Calculated properties

formula  space group  method  remark  result
ScGaAl2N4 (scandium gallium aluminum nitride)  #111  PBEsol  -  elastic stiffness constant C13 151.6 GPa; elastic stiffness constant C33 244.0 GPa; elastic stiffness constant C44 109.5 GPa; Poisson's ratio (Voigt–Reuss–Hill average) 0.313; polycrystalline longitudinal sound velocity 8.393 km s⁻¹; transverse elastic wave velocity in the polycrystal 4.376 km s⁻¹
Cd2Zn2S3Se  P3m1  PBEsol  doubtful  low-frequency dielectric constant 10.1